{"compound": "free-standing α-PbO₂-type (Pbcn) TiO₂(001) slab with 2 cation layers", "system": "orientation given in the axes of a 4.5 × 5.5 × 4.9 Å cell, both faces clean", "method": "r²SCAN+rVV10", "remark": "not checked against measurements; the film left that phase as it relaxed, and what it became depends on the search", "excess normal force per unit width per face along the 4.54 Å cell edge (positive in tension) [N/m]": 0.49, "surface excess stress per side of the slab, at right angles to the 4.54 Å cell axis (negative if compressive) [N/m]": -3.66}